Calculated properties

Calculations on monoclinic Y5PS5 (C2/m) with r2SCAN yield a Drude plasma frequency of 3.80 eV, a r.m.s. Fermi speed of 6.97 ×10⁵ m/s, a ρ0 × λ of 24.6 ×10⁻¹⁶ Ω m², a lowest plasma frequency ωp of 3.26 eV, a maximum Drude plasma frequency of 4.21 eV and a resistivity scaling figure of merit ρλ for the best axis of 20.6 ×10⁻¹⁶ Ω m². With r2SCAN, we obtain for trigonal Co3Be2Si (P-3m1) a formation energy per atom of -0.43 eV/atom.